Computed values

[r²SCAN] Ba2CdB6O12 (R-3): C15 = 2.3 GPa
[r²SCAN+U] MoInZnO4 (Imma, no. 74): C11 = 268 GPa, C12 = 114 GPa, C13 = 137 GPa, C22 = 202 GPa, C23 = 124 GPa, C33 = 252 GPa
[r²SCAN+rVV10] ZnY3Te (C2/m, no. 12): C44 = 30.7 GPa, C55 = 24.5 GPa, C66 = 60.9 GPa, C15 = -1.2 GPa, C25 = 3.6 GPa, C35 = -0.8 GPa
[r²SCAN] ZnEr2S4 (Pnma, no. 62): C11 = 107 GPa, C12 = 52.3 GPa, C13 = 53.3 GPa, C22 = 115 GPa, C23 = 52.9 GPa, C33 = 129 GPa
[r²SCAN+U+rVV10] iron vanadate (FeVO4) (P-1, no. 2): C44 = 42.4 GPa, C55 = 53.9 GPa, C66 = 56.5 GPa, C14 = -8.7 GPa, C15 = -16.6 GPa, C16 = -19.3 GPa
[r²SCAN] Ga2AuCa2 (C2/m, no. 12): C44 = 32.3 GPa, C55 = 22.1 GPa, C66 = 28.7 GPa, C15 = -3.2 GPa, C25 = 6.9 GPa, C35 = 5.0 GPa
[r²SCAN+rVV10] Ba3SrPt2 (C2/m): C46 = 3.6 GPa
[r²SCAN] Mn2Sr2P2N (C2/m, no. 12): C11 = 143 GPa, C12 = 23.3 GPa, C13 = 28.1 GPa, C22 = 129 GPa, C23 = 47.5 GPa, C33 = 106 GPa
[r²SCAN+rVV10] Mn2TiSe3 (Pm): C11 = 62.5 GPa, C12 = 17.6 GPa, C13 = 26.5 GPa, C22 = 91.8 GPa, C23 = 31.7 GPa, C33 = 85.9 GPa
[r²SCAN+U] TiCrBiO6 (P42nm, no. 102): C11 = 242 GPa, C12 = 169 GPa, C13 = 145 GPa, C33 = 413 GPa, C44 = 96.3 GPa, C66 = 200 GPa
[r²SCAN] Pt3MoSi4 (Pnma, no. 62): C11 = 353 GPa, C12 = 145 GPa, C13 = 109 GPa, C22 = 304 GPa, C23 = 163 GPa, C33 = 348 GPa
[r²SCAN] La8Ge5Si (I-4, no. 82): C16 = 0.0 GPa
[r²SCAN+U] CoZnNa2F6 (P21/c, no. 14): C46 = 0.7 GPa
[r²SCAN] Nb4Ag2O11 (R-3c, no. 167) (remark: elastically unstable): C11 = 193 GPa, C12 = 209 GPa, C13 = 105 GPa, C33 = 308 GPa, C44 = 73.4 GPa, C14 = -6.0 GPa
[r²SCAN] NbTiB4 (Immm, no. 71): C44 = 259 GPa, C55 = 255 GPa, C66 = 278 GPa
[r²SCAN+rVV10] BeBrCl (Ima2): C11 = 64.9 GPa, C12 = 3.6 GPa, C13 = 6.3 GPa, C22 = 13.8 GPa, C23 = 7.7 GPa, C33 = 15.1 GPa